| compound | symmetry | case | theory | remark | electron affinity [eV] |
|---|---|---|---|---|---|
| tetragonal Na3CoO2 | P4_2/mnm | (100)-oriented surface, 9.3 Å thin film | PBEsol | - | 1.90 |
| trigonal SrGa2Si2 | P-3m1 | (11-20)-oriented surface, 8.4 Å thin film | sX-LDA | doubtful: this k-mesh is coarse for a metal | 3.36 |
| monoclinic InAl5As6 | C2 | (100)-oriented surface, 12.2 Å thin film | HSEsol | - | 4.13 |
| orthorhombic K2Ag2GeS4 | Fddd | (001)-oriented surface, 20.7 Å thin film | LDA | - | 3.40 |
| rhombohedral LaLuO3 | R-3 | (0001)-oriented surface, 10.2 Å thin film | HSE06 | - | 0.70 |
| BeZnTe2 | - | (010) surface slab, thickness ≈ 8 Å, indexed as {11-20} in the underlying hexagonal cell, Se substituted for the outermost Te | HSE06 | - | 2.88 |
| monoclinic ordered Sc0.4In0.2Ga0.4N | C2/m | (100)-oriented surface, 10.4 Å thin film | r2SCAN | - | 4.28 |
| monoclinic LaSe2 | P2_1/c | (001)-oriented surface, 16.8 Å thin film | LDA | - | 4.05 |
| trigonal Cs2Sb2Al2O7 | P-3m1 | (10-10)-oriented surface, 9.9 Å thin film | rSCAN | - | 2.60 |
| monoclinic CuNiO2 | C2/m | (100)-oriented surface, 12.1 Å thin film | HSE12s | doubtful: this k-mesh is coarse for a metal | 1.96 |
| tetragonal BaAl2Te4 | P4/nbm | (100)-oriented surface, 12.7 Å thin film | r2SCAN+D3(BJ) | - | 3.45 |
| BaMgS2 | Pnma | (001) surface, 20.7 Å film | rev-vdW-DF2 | - | 3.73 |
| tetragonal NaLi2AgI4 | I-42m | (100)-oriented surface, 16.5 Å thin film | r2SCAN | - | 3.12 |
| monoclinic Rb2Cu2ZrS4 | C2/m | (010)-oriented surface, 5.7 Å thin film | PBEsol | - | 2.51 |
| InAl2P2As | Cm | (010) surface, 8.0 Å film | HSE06 | - | 3.92 |
| ordered In0.5Ga0.5S0.5Te0.5 | - | 2D sheet | HSE06 | doubtful | 4.18 |